DFT results

compound; symmetry; theory; enthalpy of mixing ΔH_mix from the P63/mmc end members TaCo₂ and NbCo₂ [meV/atom]
ordered Ta₀.₅Nb₀.₅Co₂; Cmc2₁; MACE-MPA-0 (machine-learned potential); -4.873